{"compound": "CaNi2Fe(PO4)3", "space_group": "Imma", "method": "r2SCAN+U", "volume [Å³/atom]": 11.5}
{"compound": "Zr10Ga3Bi3", "space_group": "P-62m, No. 189", "method": "r2SCAN", "volume [Å³/atom]": 22.0}
{"compound": "Ca2TaN3", "space_group": "C2/c, No. 15", "method": "r2SCAN", "volume [Å³/atom]": 15.8}
{"compound": "Ho5Ni2Bi", "space_group": "I4/mcm, No. 140", "method": "r2SCAN", "volume [Å³/atom]": 24.2}
{"compound": "barium metatantalate (BaTa2O6)", "space_group": "P-31m, No. 162", "method": "HSE06", "volume [Å³/atom]": 15.7}
{"compound": "MgGaAl", "space_group": "I4_1/amd, No. 141", "method": "r2SCAN", "volume [Å³/atom]": 17.8}
{"compound": "ZrAs4O12", "space_group": "Pbcn, No. 60", "method": "r2SCAN", "volume [Å³/atom]": 16.6}
{"compound": "AgHg2GaSe4", "space_group": "I-4", "method": "r2SCAN+rVV10", "volume [Å³/atom]": 26.7}
{"compound": "CaPt4Ga2", "space_group": "P4_2/mnm, No. 136", "method": "r2SCAN", "volume [Å³/atom]": 17.2}
{"compound": "Sb2S", "space_group": "P2_1/m, No. 11", "method": "r2SCAN+rVV10", "volume [Å³/atom]": 31.8}
{"compound": "Mg7Hg8Si17As32", "space_group": "I-4, No. 82", "system": "NM calculation", "method": "r2SCANh", "volume [Å³/atom]": 23.5}
{"compound": "InMo3S3", "space_group": "P6_3/m, No. 176", "method": "r2SCAN", "volume [Å³/atom]": 20.8}
{"compound": "Ra2Mg(PO4)2", "space_group": "P2_1/c, No. 14", "method": "r2SCAN", "volume [Å³/atom]": 15.4}
{"compound": "K16Bi7GaCl40", "space_group": "Cm", "method": "HSEsol", "volume [Å³/atom]": 27.0}
{"compound": "Li3LaPd2", "space_group": "P6/mmm, No. 191", "method": "r2SCAN", "volume [Å³/atom]": 18.6}
{"compound": "B20 CoSi", "space_group": "P213", "method": "PBEsol", "volume [Å³/atom]": 10.6}